DFT results

Sr2LuAgF8 (space group I4/mmm) / LDA / average electron effective mass 0.56 m_e
In<sub>2</sub>Ga<sub>3</sub>AsSb<sub>4</sub> (space group R3m, rhombohedral) / MGGAC / average electron effective mass 0.09 m_e
MoInO<sub>4</sub> (space group Cmmm, orthorhombic) / r2SCAN+rVV10 (remark: doubtful) / average electron effective mass 1.38 m_e
Cs<sub>3</sub>Nb<sub>2</sub>BiO<sub>9</sub> (space group P-3m1, trigonal) / LAK / average electron effective mass 0.32 m_e
ZnCdAl2As2O2 (space group P21) / optPBE-vdW / average electron effective mass 0.10 m_e
Mg<sub>2</sub>CdZnSe<sub>4</sub> (space group I-42m, tetragonal) / PBEsol+D3(BJ)+U / average electron effective mass 0.14 m_e
YAgSeS (space group Cm, monoclinic) / LDA / average electron effective mass 1.01 m_e
Cs4TlI4Cl (space group I4) / r2SCAN (remark: doubtful) / average electron effective mass 1.40 m_e
Y2AlInBr8 (space group P-1) / v2-sregTM (remark: doubtful) / average electron effective mass 1.06 m_e
SrMgTi<sub>2</sub>N<sub>4</sub> (space group P4mm, tetragonal) / r2SCAN (remark: doubtful) / average electron effective mass 0.32 m_e
Zn<sub>3</sub>STe<sub>2</sub> (space group Imm2, orthorhombic) / TASK / average electron effective mass 0.19 m_e
BaGaAlS<sub>4</sub> (space group P4/nbm, tetragonal) / PBEsol / average electron effective mass 0.38 m_e
Cd3In2GaAs3S3 (space group Cm) / r2SCAN / average electron effective mass 0.06 m_e
Cd<sub>4</sub>SeSPo<sub>2</sub> (space group I-4, tetragonal) / r2SCAN / average electron effective mass 0.04 m_e
RbYRuH6 (space group F-43m) / N12 / average electron effective mass 0.86 m_e
Zn<sub>4</sub>Se<sub>2</sub>STe (space group I-42m, tetragonal) / LDA / average electron effective mass 0.09 m_e
Sn<sub>2</sub>Ge<sub>2</sub>SSe<sub>3</sub> (space group Pm, monoclinic) / rVV10 / average electron effective mass 0.30 m_e
CsKTe (space group F-43m) / PBEsol+D3 / average electron effective mass 0.27 m_e
HgBe3S2Se2 (space group Pmm2) / r2SCAN / average electron effective mass 0.30 m_e
Zn<sub>4</sub>As<sub>2</sub>IBr (space group I-4, tetragonal) / r2SCAN+D3(BJ) / average electron effective mass 0.14 m_e
RbInBr<sub>6</sub> (space group P1, triclinic) / mBEEF (remark: doubtful) / average electron effective mass 2.44 m_e
LiY<sub>2</sub>RuO<sub>6</sub> (space group P2<sub>1</sub>/c, monoclinic) / SOGGA (remark: not the ground state; doubtful: the gap is so narrow that the bands may be inverted) / average electron effective mass 1.67 m_e
BaSr<sub>2</sub>H<sub>3</sub>O<sub>3</sub>Br<sub>3</sub> (space group R3, rhombohedral) / TASK / average electron effective mass 0.44 m_e
Pb2SnF8 (space group C2/m) / MS2 / average electron effective mass 0.85 m_e
Y<sub>4</sub>ScInN<sub>6</sub> (space group Pm, monoclinic) / PBEsol / average electron effective mass 0.23 m_e
Mg<sub>2</sub>Zn<sub>4</sub>S<sub>3</sub>Te<sub>3</sub> (space group P3m1, trigonal) / PBEsol+D3 / average electron effective mass 0.14 m_e
HgMgC<sub>4</sub>N<sub>4</sub>S<sub>4</sub> (space group I-4, tetragonal) / PBEsol / average electron effective mass 2.05 m_e
BSeF (space group P3m1, trigonal) / r2SCAN+D3(BJ) (remark: doubtful) / average electron effective mass 0.39 m_e
Cd3HgZn2Se6 (space group P3m1) / r2SCAN / average electron effective mass 0.08 m_e
NaAlSe<sub>2</sub> (space group C2, monoclinic) / LDA / average electron effective mass 0.35 m_e
MgGa<sub>2</sub>SnAs<sub>4</sub> (space group I-42m, tetragonal) / optB86b-vdW (remark: doubtful: the gap is so narrow that the bands may be inverted) / average electron effective mass 0.02 m_e
Mg<sub>2</sub>CdZnTe<sub>4</sub> (space group P3m1, trigonal) / r2SCAN / average electron effective mass 0.15 m_e